First-principles data

Formula & Case & Functional & Remark & Result \\
\hline
Zn-doped wurtzite GaN with 12.5% cation substitution and compensating N vacancies on 4.17% of N sites & zero pressure, single Ga42Zn6N46 SQS realization, uniform (no nucleation or domain walls) switching through the layered hexagonal structure & LDA & not checked against measurements & ferroelectric switching barrier 408.8 meV per formula unit; relative energy of the reversed state (initial state = 0, dopants not redistributed) 17.7 meV per formula unit \\
polar o-ZrO2 co-doped with cation-site Sc (3.12%) and anion-site F (1.56%) & fully relaxed, one Zr31ScO63F SQS, uniform shift-across (SA) switching path through Pbcm, O passing through the cation planes & GGA-PBEsol & not checked against measurements & ferroelectric switching barrier 131.4 meV per formula unit; relative energy of the reversed state (initial state = 0, dopants not redistributed) 0.0 meV per formula unit; ferroelectric polarization P_s along c, half of the total reversal 2P_s 65.4 μC/cm2 \\
polar orthorhombic (Pca21) HfO2 with La on 12.5% of the cation sites, Ce on 6.25% of the cation sites and compensating vacancies on 3.12% of the O sites & stress-free, one quasi-random Hf26La4Ce2O62 cell, lowest unconstrained path found for polarization reversal in 32 formula units & HSE06 on r2SCAN+rVV10 geometries & not checked against measurements; the polar phase is strongly distorted & ferroelectric switching barrier 17.2 meV per formula unit \\
HfO2:(In,Nb) in the polar Pca2₁ phase, on 3.12% and 3.12% of cation sites respectively & fully relaxed, one Hf30InNbO64 SQS, uniform shift-across (SA) switching path through Pbcm, O passing through the cation planes & GGA-PBEsol & not checked against measurements & ferroelectric switching barrier 163.6 meV per formula unit; relative energy of the reversed state (initial state = 0, dopants not redistributed) 0.1 meV per formula unit; ferroelectric polarization P_s along c, half of the total reversal 2P_s 67.9 μC/cm2 \\
Bi-doped polar orthorhombic Hf0.5Zr0.5O2 (Pca2₁) with Bi on 12.5% of cation sites and charge-compensating vacancies on 3.12% of O sites & zero external stress, one special quasi-random Hf14Zr14Bi4O62 cell, domain-wall-free switching with interchange of the spacer and polar layers & HSE06 on r2SCAN+rVV10 geometries & not checked against measurements & ferroelectric switching barrier 31.1 meV per formula unit \\
Gd-doped polar orthorhombic ZrO2 (Pca2₁) with Gd on 6.25% of cation sites and charge-compensating vacancies on 1.56% of O sites & zero external stress, one special quasi-random Zr30Gd2O63 cell, domain-wall-free switching with interchange of the spacer and polar layers & LDA & not checked against measurements & ferroelectric switching barrier 16.8 meV per formula unit; relative energy of the reversed state (initial state = 0, dopants not redistributed) 8.5 meV per formula unit; ferroelectric polarization P_s along c, half of the total reversal 2P_s 49.6 μC/cm2 \\
wurtzite-type AlN with magnesium substituted on 4.17% and silicon on 4.17% of the cation sites & σ = 0, Al44Mg2Si2N48 SQS (one configuration), lowest path found for P reversal of 48 f.u., no constraint on the path & GGA-PBEsol & not checked against measurements & ferroelectric switching barrier 89.2 meV per formula unit \\
polar orthorhombic ZrO2 (space group Pca2_1) with compensating V_O on 1.56% of O sites and La on 6.25% of cation sites, the dopants filling adjacent cation planes normal to the b axis in turn & mechanically free Zr30La2O63 cell, single-domain switching, spacer layers turning polar and polar layers nonpolar & r²SCAN & not checked against measurements & ferroelectric switching barrier 42.7 meV per formula unit; relative energy of the reversed state (initial state = 0, dopants not redistributed) 15.5 meV per formula unit; ferroelectric polarization P_s along c, half of the total reversal 2P_s 44.1 μC/cm2 \\
Gd-doped wurtzite Ga0.75Sc0.25N with Gd on 8.33% of cation sites & σ = 0, Ga32Sc12Gd4N48 SQS (one configuration), lowest path found for P reversal of 48 f.u., no constraint on the path & HSE06 on r2SCAN+rVV10 geometries & not checked against measurements & ferroelectric switching barrier 72.0 meV per formula unit \\
polar orthorhombic (Pca21) HfO2 with Ce on 6.25% of the cation sites & (111) film at -1% biaxial strain, one quasi-random Hf30Ce2O64 cell, lowest unconstrained path found for polarization reversal in 32 formula units & r2SCAN+rVV10 & not checked against measurements & ferroelectric switching barrier 43.9 meV per formula unit \\
polar orthorhombic Hf0.5Zr0.5O2 with Ce substituting for 3.12% of the cations & fully relaxed, one Zr16Hf15CeO64 SQS, uniform shift-across (SA) switching path through Pbcm, O passing through the cation planes & LDA & not checked against measurements & ferroelectric switching barrier 146.8 meV per formula unit; relative energy of the reversed state (initial state = 0, dopants not redistributed) 0.0 meV per formula unit; ferroelectric polarization P_s along c, half of the total reversal 2P_s 67.6 μC/cm2 \\
wurtzite-type AlN with magnesium substituted on 8.33% and hafnium on 8.33% of the cation sites & zero pressure, single Al40Mg4Hf4N48 SQS realization, uniform (no nucleation or domain walls) switching through the layered hexagonal structure & HSE06 on r2SCAN+rVV10 geometries & not checked against measurements & ferroelectric switching barrier 148.0 meV per formula unit \\
wurtzite-type AlN with magnesium substituted on 4.17% and hafnium on 4.17% of the cation sites & σ = 0, Al44Mg2Hf2N48 SQS (one configuration), lowest path found for P reversal of 48 f.u., no constraint on the path & HSE06 on r2SCAN+rVV10 geometries & not checked against measurements & ferroelectric switching barrier 83.9 meV per formula unit \\
wurtzite GaN with Mg on 16.7% of the cation sites and Ti on 16.7% of the cation sites & stress-free, one quasi-random Ga32Mg8Ti8N48 cell, lowest unconstrained path found for polarization reversal in 48 formula units & r2SCAN+rVV10 & not checked against measurements & ferroelectric switching barrier 93.5 meV per formula unit \\
Er-doped polar orthorhombic HfO2 (Pca2₁) with Er on 12.5% of cation sites and charge-compensating vacancies on 3.12% of O sites & zero external stress, one special quasi-random Hf28Er4O62 cell, domain-wall-free switching with interchange of the spacer and polar layers & GGA-PBEsol & not checked against measurements & ferroelectric switching barrier 47.2 meV per formula unit; relative energy of the reversed state (initial state = 0, dopants not redistributed) 39.7 meV per formula unit; ferroelectric polarization P_s along c, half of the total reversal 2P_s 43.0 μC/cm2 \\
Sr-doped polar orthorhombic HfO2 (Pca2₁) with Sr on 3.12% of cation sites and charge-compensating vacancies on 1.56% of O sites & (111) film, ε_xx = ε_yy = 0%, single SQS cell (Hf31SrO63), lowest unconstrained switching pathway found, 32 f.u. switched & LDA & not checked against measurements & ferroelectric switching barrier 50.7 meV per formula unit \\